[PBEsol] Si2GeN4 in Imma: volume = 8.8 Å3/atom
[PBE] pyrite-type ZnS₂: volume = 18.0 Å3/atom